First-principles data

Crystal & Case & Method & Remark & Result \\
\hline
gaseous Sn(SMe)4 & - & PBE0-D3(BJ) & - & total dipole moment 0.01 D; HOMO level -6.95 eV; calculated E$_{gap}$ (HOMO-LUMO) 5.46 eV; E$_{ZPE}$ 410.7 kJ mol⁻¹; standard molar entropy S°_m(298 K) 548 J/(mol K); harmonic wavenumber of the most intense infrared absorption 369 cm-1 \\
Mo(110) (clean surface) & reaction MoCl5 → MoCl4* + Cl* at a full inhibitor layer of methanesulfonic acid (bound by MeSO3H → CH3SO3* + ½ H2; 5.9 per nm²), A = 1.54 nm², P = 10 Pa & transition-state theory on optB88-vdW//r²SCAN+rVV10 & not checked against measurements; each molecule is taken to wait as the bound ion; the adsorbed precursor is ionized, so this holds only at about one per cell; the inhibitors move aside, over an unknown barrier; with estimated vibrations & lg(k/s⁻¹) for the reaction starting from the adsorbed state, 400 °C -9.9 \\
the reaction Me-amd* + H2O* → HMe-amd* + OH* on Ru(10-11) & HMe-amd: N,N'-dimethylacetamidine, Me-amd: N,N'-dimethylacetamidinate & harmonic transition-state theory on r²SCAN+rVV10//rev-vdW-DF2 & the same calculation in rev-vdW-DF2 missed its lab check on barriers & log10 of the forward rate constant in s⁻¹ at 200 °C, per site at unit coverages 6.0; log10 of the forward rate constant in s⁻¹ at 300 °C, per site at unit coverages 6.8; log10 of the forward rate constant in s⁻¹ at 400 °C, per site at unit coverages 7.5; log10 of the reverse rate coefficient in s⁻¹ per surface site at 300 °C, for unit coverages of the reacting species 5.1 \\
an isolated pair of neutral Mn and Hg atoms & lowest electronic state found, head-on collision, by centre-of-mass energy & scalar-relativistic LDA & not checked against measurements & r$_{min}$ at 1000 eV 0.652 Å; r$_{min}$ at 3000 eV 0.4719 Å \\
an isolated pair of neutral Mg and Rh atoms & lowest electronic state found, relative to the separate atoms & scalar-relativistic Hartree-Fock & not checked against measurements & interatomic potential at 1.8 Å 3.510 eV; interatomic potential at 2 Å 1.682 eV; interatomic potential at 2.2 Å 0.812 eV \\
amorphous Al$_2$O$_3$ surface bearing 7.2 OH groups per nm² & bis(ethylbenzene)molybdenum adsorbed on a full inhibitor layer of aniline (bound by aniline + OH* → C6H6N* + H2O; 4.5 per nm²), A = 1.11 nm², P = 10 Pa & transition-state theory on r²SCAN+rVV10 & not checked against measurements; crowded by its periodic images; one patch of a glass that a learned potential made; the slab has a lower form; with estimated vibrations & base-10 logarithm of the equilibrium fractional coverage of the intact adsorbate at 250 °C, without reactions -8.1 \\
the aqueous cleavage of the Si-O bond of Si(OH)3-OSiH3 (a cluster model of SiO2) by HF & 6 further explicit waters, etchant at 1 mol/L, associative path & PBE0-D3(BJ)/SMD//B3LYP-D4 & this method missed its lab check; the change with temperature is unreliable & log₁₀(k$_{TST}$/s⁻¹) per bond (80 °C, [etchant] = 1 M) 2.2 \\
Mn substituting for Ni at the Σ3 (111)[1-10] symmetric tilt grain boundary in CsCl-type NiAl & 1.76 solute atoms per nm² & PBEsol & - & magnetic moment of the Mn solute 2.23 Bohr magnetons \\